atomic O on acac-precovered Mo(110) (2.3 acac/nm²), 1.75 nm² cell, acac: acetylacetonate / rev-vdW-DF2 (remark: the layer has a lower arrangement that the search missed) / shortest bond from adsorbate O to surface Mo: 2.04 Å
gas-phase ion-pair formation e⁻ + MgCl(NEtMe) → Mg(NEtMe)⁺ (rearranged) + Cl⁻ + e⁻ / r2SCAN-D4//ωB97X-D3(BJ) (remark: not checked against measurements) / thermochemical threshold energy at 0 K: 7.92 eV